First-principles data

Crystal & Space group & Case & Method & Elastic strain energy [meV per atom] & Direction-averaged in-plane stress σ_ip (positive for tension) [GPa] \\
\hline
TiZr3O8 & P-43m & ε_biax = +2.4% in the (001) plane, all other strains zero & DFT (r2SCAN) & 18.97 & 11.36 \\